* zinc (Zn), (0001) surface slab, about 7 Å thick, with Ag for the outermost Zn: WC (remark: doubtful) DOS within ~0.2 eV of EF 0.253 states/eV per atom